Calculations on a defect pair of the C interstitial and substitutional C in diamond cubic elemental silicon (charge -1, spin 1/2, about C2v symmetry, nucleus: Si with 4 Si at 2.35 to 2.36 Å, 9.24 Å from the atom with the most spin, mean of 4 alike) with DD-PBE0 on HSE06 geometries (remark: rough, as it's sensitive to the k-mesh; the isotropic part lacks core polarization) yield an A_iso(²⁹Si) of -5.42 MHz and a silicon-29 dipolar hyperfine coupling constant (A∥ − A_iso)/2 of -0.15 MHz.